Computed values

the reaction Rh(acac)(cod)* → Rh(cod)* + acac* on Rh(111) precovered with 7.6 O per nm², 1.57 nm² cell, acac: acetylacetonate, cod: 1,5-cyclooctadiene; harmonic transition-state theory on r²SCAN+rVV10//rev-vdW-DF2 (remark: the same calculation in rev-vdW-DF2 missed its lab check on clean surfaces' barriers; the layer rearranges into a higher form than its reference, and a lower one may exist; the layer has a lower arrangement that the search missed; the search may have missed a lower arrangement of the layer; the slab's lower magnetic state isn't used; may be too fast, as any rise to the separated fragments isn't counted); log10(k1/s⁻¹), forward step, T = 200 °C: 2.3; log10(k1/s⁻¹), forward step, T = 300 °C: 4.3; log10(k1/s⁻¹), forward step, T = 400 °C: 5.6
Hf(NMe2)4 adsorbed on fluorinated bixbyite In2O3(111), with 10.1 F per nm², coverage 0.56 per nm², intact; r²SCAN+rVV10 (remark: not checked against measurements; the gap nearly closes, so it's sensitive to the cell and method; one of several forms of this termination; a bond of the surface opens); binding energy to the surface (negative if bound): -3.27 eV
4H-SiC (P63mc), H-vacancy pair (H_i–V_C), on the quasi-cubic site of C, net spin 0 μB at charge +1 and 1 μB at charge 0; r2SCAN (remark: this method missed its lab check); trap level Et − Ev (1+/0): 1.54 eV; trap depth Ec − Et (1+/0): 1.07 eV
beta-Ga2O3, Zn-Fe pair (Zn_Ga–Fe_Ga), charge +2, spin 3, on the Ga site with 4 O at a mean 1.84 Å and the Ga site with 6 O at a mean 2.00 Å, about C1 symmetry, nucleus: Ga with 4 O at 1.82 to 1.87 Å, 6.59 Å from the atom with the most spin; PBEsol on HSE06 geometries (remark: the ground state is unsure; not a gapped ground state in this method; the isotropic part lacks core polarization); isotropic hyperfine parameter a(⁶⁹Ga): -10.7 MHz; axial hyperfine coupling constant b of ⁶⁹Ga (with A∥ = a + 2b): 0.26 MHz
gas-phase formation of SiH4 and AlH2(CH3O) from SiH3OCH3 and AlH3 via ligand exchange; transition-state theory with Eckart tunneling on ωB97M-V//ωB97X-D3(BJ) (remark: not checked against measurements; overstated, as the saddle lies below the reactants); log10 k_HPL at 100 °C (k in cm³/molecule/s): -9.3; log10 k_HPL at 200 °C (k in cm³/molecule/s): -9.6; log10 k_HPL at 300 °C (k in cm³/molecule/s): -10.0; log10 k_HPL at 400 °C (k in cm³/molecule/s): -10.5
amorphous InZnO_x (In/Zn = 5/1), O atom (of a hydroxyl; neighbours Zn at 1.96 Å (which has 4 O), In at 2.21 Å (6 O), In at 2.39 Å (6 O); H at 1.009 Å; 1.01 Å from the defect) at interstitial H (charge +1; as a hydroxyl; nearest metals Zn at 2.4 Å, In at 2.6 Å, In at 2.7 Å, In at 2.8 Å and Zn at 2.8 Å); LAK ΔSCF on r²SCAN geometries (remark: a learned potential made the glass; without the cell's charged background, about 0.2 eV higher per unit of positive charge); XPS chemical shift ΔEb of the O 1s level relative to its mean in the defect-free film: 1.39 eV
Mn diffusion along the Cu(111)/β-Si3N4(0001) coincidence interface, matched at 9:1 surface cells, rotated by 0°, Si3N4 strained by -0.3% and -0.3%; RPBE (remark: the same calculation in r2SCAN missed its lab check; an idealized interface); energy of the Mn–vacancy pair on the Cu lattice sites above the Mn ground-state configuration there: 0.55 eV; energy of the Mn interstitial/interstitialcy relative to the lowest-energy Mn configuration there: 0.30 eV
single Co adatom on the Al(111) surface whose outermost layer is one-quarter In; transition-state theory on PBEsol with r²SCAN+rVV10's prefactor (remark: not checked against measurements; the adatom is metastable, as it's lower once it enters or rearranges the surface; functionals disagree on its spin; the added element's arrangement is assumed); surface-diffusion hop rate per path, lowest-barrier direction, 25 °C: 0.73 s⁻¹; surface-diffusion hop rate per path, lowest-barrier direction, 100 °C: 260 s⁻¹; surface-diffusion hop rate per path, lowest-barrier direction, 250 °C: 210000 s⁻¹; surface-diffusion hop rate per path, lowest-barrier direction, 400 °C: 8.5e+06 s⁻¹